Simulation summary

Q: What does DFT-r2SCAN give for a Zn atom (bonded to 4 O at 1.88 to 2.09 Å) in amorphous Ga-Zn mixed oxide with a molar Ga-to-Zn ratio of 1:5 (pristine structure from quench run 1) (remark: such values missed their lab check; a learned potential made the glass)?
A: The quadrupole coupling C_Q of ⁶⁷Zn is -24.6 MHz and the field-gradient asymmetry η is 0.29.

Task: estimate the r²SCAN+rVV10//rev-vdW-DF2 result for the reaction Ir(C2H4)F5* → IrF5* + C2H4* on Al/Ir-terminated IrAl(110) (remark: the same calculation in rev-vdW-DF2 missed its lab check; only an estimate, as no saddle converged).
Answer: activation barrier from the adsorbed reactant 0.44 eV

Q: What does rev-vdW-DF2 on r²SCAN+rVV10 geometries give for the reaction S-S + HF → S-F + H-S of one molecule with one S-S bond in glassy GeS2 (at one 2.02 Å bond picked for a low product and as typical, with the attacked S bonded to 1 S and 1 Ge, and the leaving S to 1 S and 1 Ge at an angle of 105° to the bond) (remark: the same calculation in r2SCAN+rVV10 missed its lab check on reaction energies; a learned potential made the glass)?
A: The reaction energy (from the free gas and the empty glass, negative if favourable) is 0.82 eV.

Q: What does HSE06 on r²SCAN geometries give for an In atom (bonded to 5 O at 2.09 to 2.21 Å) in amorphous oxide with a metal composition of In:Ga:Zn = 1:1:2 (pristine structure from quench run 6) (remark: such values missed their lab check, which had only other elements; a learned potential made the glass)?
A: The quadrupole coupling C_Q of ¹¹⁵In is 228 MHz.

Task: estimate the r²SCAN-D4//ωB97X-D3(BJ) result for the gas-phase dissociative ionization e⁻ + Ga(acac)2 → Ga(acac)⁺ + acac + 2 e⁻ (acac: acetylacetonato) (remark: not checked against measurements).
Answer: thermochemical threshold energy at 0 K 9.96 eV

Task: estimate the r²SCAN ΔSCF result for the O atom (of those within 4 Å) whose 1s level changes most at an O vacancy (charge +2) in low-density amorphous InGaZnO4 (4.75 g/cm³) (remark: not checked against measurements; a learned potential made the glass; without the cell's charged background, about 0.2 eV higher per unit of positive charge; some sites aren't minima in HSE06; some sites include a lasting rearrangement of the glass).
Answer: core-level O 1s binding-energy shift (relative to its element's mean in the defect-free film, mean over 31 sites) 0.54 eV, core-level O 1s binding-energy shift (relative to its element's mean in the defect-free film, lowest of 31 sites) -0.29 eV, core-level O 1s binding-energy shift (relative to its element's mean in the defect-free film, highest of 31 sites) 1.13 eV, core-level O 1s binding-energy shift (relative to its element's mean in the defect-free film, mean over the 3 sites where it's bonded to 2 Ga and 1 Zn) 0.75 eV, core-level O 1s binding-energy shift (relative to its element's mean in the defect-free film, mean over the 4 sites where it's bonded to 2 In and 1 Ga) 0.22 eV and core-level O 1s binding-energy shift (relative to its element's mean in the defect-free film, mean over the 3 sites where it's bonded to 3 In and 1 Zn) 0.08 eV

Q: What does HSE06 ΔSCF on r²SCAN+rVV10 geometries give for a C atom (bonded to 2 H and 2 C; one of 2 alike) of intact adsorbed BuOH on HfO2(-111) (monoclinic, hydroxylated, 2.3 terminal OH nm⁻² + 2.3 bridging OH nm⁻²) (surface concentration Γ = 0.76 nm⁻²) (remark: not checked against measurements)?
A: The core-level C 1s binding-energy shift (relative to C bonded to 2 H and 2 C in gaseous BuOH, 1.51 and 1.52 Å from its heavy neighbours) is 0.01 eV.

Task: estimate the optB88-vdW//rev-vdW-DF2 result for HfI2(ads) → HfI(ads) + I(ads) on HfSi(210) (Si termination, b < c < a setting) (remark: the same calculation in rev-vdW-DF2 missed its lab check; the top lies below the separated reactants or products).
Answer: activation barrier from the adsorbed reactant 0.92 eV

Q: What does r²SCAN ΔSCF on r²SCAN+rVV10 geometries give for an S atom (in C4H4S; bonded to C, and to 2 Ru and Al of the surface) of reacted thiophene (rearranged) on bare RuAl(110) (coverage 1.00 per nm²) (remark: not checked against measurements; other products may be lower)?
A: The core-level S 2p3/2 binding-energy shift (relative to S bonded to 2 C in gaseous thiophene, after adding the adsorbate-free surface's work function) is -2.66 eV, the initial-state part of the S 2p3/2 shift (relative to S bonded to 2 C in gaseous thiophene, after adding the adsorbate-free surface's work function) is 0.93 eV and the final-state (screening) part of the S 2p3/2 shift (relative to S bonded to 2 C in gaseous thiophene, after adding the adsorbate-free surface's work function) is -3.59 eV.

Q: What does DFT-r2SCAN give for an In atom (bonded to 6 O; 3.05 Å from the defect) at interstitial H (charge -1; as H on metal; nearest metals Ga at 1.6 Å, Zn at 2.1 Å, In at 3.1 Å, Zn at 3.2 Å and In at 3.3 Å) in amorphous oxide with a metal composition of In:Ga:Zn = 3:1:2 (remark: not checked against measurements; a learned potential made the glass; usually not the lowest form at this charge; includes a lasting rearrangement of the glass; without the cell's charged background, about 0.2 eV higher per unit of positive charge; with the core hole its sign may differ)?
A: The initial-state In 1s binding-energy shift (relative to its element's mean in the defect-free film) is 0.55 eV and the initial-state In 1s binding-energy shift (relative to the same atom without the defect) is 0.35 eV.

Task: estimate the r²SCAN+rVV10 result for Hf in place of Zr at the 180° domain wall on (100) in polar orthorhombic (Pca21) ZrO2 (with the tetragonal pattern kept and the polar layers in register, charge 0, defect at (0, 0, 0) of the non-polar parent's cell, one defect per 51 Å² of wall) (remark: not checked against measurements; the fixed cell favours places midway through a step).
Answer: binding energy to the wall (positive if they attract) -0.001 eV

Task: estimate the DFT-HSE06 result for a near-interface Si dangling bond backed by three Si, HfO2 on Si(001) (0.7 Å into the Si from interface 2, the lower (001) face of Si against HfO2, total charge 0, reaction: Si• + HCl → Si-Cl + H) (remark: one path at one site in one model; the bonds that change differ from those named; the released atom ends up bonded, not free; an end point may not be fully relaxed; not checked against measurements).
Answer: energy of the initial state relative to the neutral dangling bond alone and HCl in the gas 0.50 eV, energy of the transition state relative to the neutral dangling bond alone and HCl in the gas 0.64 eV and reaction energy from separated reactants to separated products 0.42 eV

Task: estimate the RPBE//r²SCAN+rVV10 result for the reaction GeH3SiH3(g) → GeH3* + SiH3* (dissociative adsorption) at two bonded surface atoms (bare Si and bare Si) on otherwise H-terminated Si(110) (simulation cell of area 1.25 nm²) (remark: not checked against measurements).
Answer: adsorption energy before reaction (negative if bound) 0.14 eV and reaction energy (from the separated reactants to the product) -1.50 eV

Task: estimate the DFT-r2SCAN result for an O atom (bonded to 3 Hf at 2.07 to 2.21 Å; 4.2 Å into the amorphous HfO2 from the electrode's outer plane) in a stack of TaN(001)/a-HfO2/TaN(001) stack (remark: one small model of the interface).
Answer: Bader charge of O (ground state) -1.36 e and gain of electrons on the atom with a core hole (in the bands within about 1 eV of the Fermi level) 0.00

Q: What does DFT-HSE06 give for a P atom occupying a Si lattice site neighboring a Ge atom occupying a Si lattice site in alpha-quartz silica (charge 0, spin 1/2, about C1 symmetry, nucleus: Si with 4 O at 1.60 to 1.62 Å, 3.15 Å from the atom with the most spin) (remark: this charge is never the stable one; the isotropic part lacks core polarization)?
A: The principal ²⁹Si hyperfine value (smallest in size) is -14.4 MHz, the principal ²⁹Si hyperfine value (middle in size) is -14.6 MHz and the principal ²⁹Si hyperfine value (largest in size) is -18.1 MHz.

Q: What does PBEsol (partly with r²SCAN force constants) + T-matrix and Boltzmann transport give for a Mg atom occupying a B lattice site in zinc-blende boron phosphide in No. 216 (defects of charge -1 at 1 × 10²⁰ cm⁻³, no scattering by free electrons or holes) (remark: the same calculation in r2SCAN missed its lab check on dopants that give free carriers)?
A: The lattice thermal conductivity at 300 K (free paths limited by boundaries to 20 nm) is 24.9 W/(m K), the lattice thermal conductivity at 300 K (free paths limited by boundaries to 100 nm) is 52.5 W/(m K) and the lattice thermal conductivity at 300 K (free paths limited by boundaries to 1000 nm) is 87.8 W/(m K).

Q: What does DLPNO-CCSD(T)/CBS//B3LYP-D4 plus ωB97M-V/SMD solvation give for the aqueous cleavage of the Si-Si bond of Si(SiH3)(CH3)(OH)-SiH3 (a cluster model of silicon with carbon) by water (adduct-free direct route in pure H₂O, 3 explicit waters in addition to the reactants) (remark: this method missed its lab check; the change with temperature is unreliable)?
A: The log10 of the Eyring rate per bond in s⁻¹ (80 °C, in pure water) is -6.4 and the log10 of the Eyring rate per bond in s⁻¹ (160 °C, in pure water) is -4.4.

Q: What does transition-state theory on r²SCAN+rVV10 give for the reaction Ru(EtCp)(dmpd) → C14H19Ru* + H* (by C-H scission; Ru(EtCp)(dmpd) = (2,4-dimethylpentadienyl)(ethylcyclopentadienyl)ruthenium) at a full inhibitor layer of pyridine (bound by pyridine → pyridine*; 2.5 per nm²) on bare Ru(0001) (1.57 nm² cell, gas at 10 Pa) (remark: not checked against measurements; with estimated vibrations)?
A: The Arrhenius activation energy of the reaction from the adsorbed state (250 °C) is 1.58 eV, the log10 of the prefactor of the reaction from the adsorbed state in s⁻¹ (250 °C) is 14.0, the log10 of the rate constant of the reaction from the adsorbed state in s⁻¹ (250 °C) is -1.2, the log10 of the reverse rate constant in s⁻¹ (250 °C) is 8.9 and the log10 of the reaction probability per collision (250 °C) is -12.7.

Q: What does LAK on r²SCAN geometries give for a Zn atom (bonded to 4 O; 3.44 Å from the defect) at an O vacancy holding one H (charge -1; as H on metal; the missing O was bonded to 1 In, 1 Ga and 2 Zn; nearest metals Zn at 2.0 Å, In at 2.1 Å, Zn at 2.3 Å, Ga at 2.4 Å and Zn at 2.9 Å) in amorphous oxide with a metal composition of In:Ga:Zn = 5:1:6 (remark: such values missed their lab check; a learned potential made the glass; it may ionize in a larger cell; metals trap two of the electrons, and in HSE06 such forms are almost never as stable as charge +1; the sign means little, as η is near 1)?
A: The quadrupole coupling C_Q of ⁶⁷Zn is 25.4 MHz.

Task: estimate the LAK on r²SCAN geometries result for an O atom (neighbours Zn at 2.06 Å (which has 4 O), Zn at 2.06 Å (4 O), In at 2.17 Å (5 O), In at 2.19 Å (5 O); 2.94 Å from the defect) at an O vacancy holding one H (charge 0; as H on metal; the missing O was bonded to 3 In and 1 Ga; nearest metals Ga at 2.2 Å, In at 2.4 Å, In at 2.5 Å, In at 2.6 Å and Zn at 3.1 Å) in amorphous oxide with a metal composition of In:Ga:Zn = 1:2:1 (remark: a learned potential made the glass; it may ionize in a larger cell; this form is never the stable one in HSE06).
Answer: net s spin on the atom (in its PAW sphere) 0.011 electrons and net p spin on the atom (in its PAW sphere) 0.082 electrons

Task: estimate the r²SCAN+rVV10 result for the removal of one surface atom as GaF3(g) on hydroxyl-covered β-Ga2O3(010) (5.8 bridging and 5.8 terminal OH/nm²) after OH-to-F ligand exchange at 5.8 sites/nm² (cell area 1.37 nm²) (remark: not checked against measurements; an upper bound).
Answer: removal energy (at the easiest site found, with any ligands taken from the surface) 5.32 eV

Task: estimate the PBEsol on HSE06 geometries result for a Si self-interstitial in zinc-blende Si0.5Ge0.5 (an ordered alloy, charge +1, spin 1/2, about C1 symmetry, nucleus: Si with 1 Si at 2.34 Å and 3 Ge at 2.40 to 2.41 Å, 3.39 Å from the atom with the most spin) (remark: this charge is never the stable one; sensitive to the k-mesh; the isotropic part lacks core polarization).
Answer: isotropic ²⁹Si hyperfine coupling a -19.1 MHz and axial ²⁹Si hyperfine coupling b (A∥ = a + 2b) -0.96 MHz

Q: What does r²SCAN with spin–orbit coupling + Boltzmann transport with a constant relaxation time give for Cu4La3P4O2 in No. 139 (r2SCAN-relaxed structure) (remark: the same calculation in r2SCAN missed its lab check on Hall coefficients for a constant mean free path; a component's sign depends on the scattering that is assumed; may not be converged; so anisotropic that a polycrystal's value can lie far from the mean)?
A: The ordinary weak-field Hall coefficient at 295 K (negative if electron-like) (field along a) is 5.98 ×10⁻¹⁰ m³/C, the ordinary weak-field Hall coefficient at 295 K (negative if electron-like) (field along c) is -1.99 ×10⁻¹⁰ m³/C and the ordinary weak-field Hall coefficient at 295 K (negative if electron-like) (averaged over directions) is 3.32 ×10⁻¹⁰ m³/C.

Q: What does TASK on r²SCAN geometries give for GaAs:S (F-43m, N_S = 3.4×10²⁰ cm⁻³, 1.56% of As sites) (periodically repeated neutral dopants, lattice constants fixed at the undoped r2SCAN values, no SOC) (remark: not checked against measurements)?
A: The band velocity relative to the undoped band's (corrected for the array's band folding, at the Fermi surface) is 0.99, the spectral weight kept by the unfolded band (at the Fermi surface) is 97 %, the share of the band on S (at the Fermi surface) is 3.8 % and the share of the band on the replaced atom before doping (at the Fermi surface) is 0.6 %.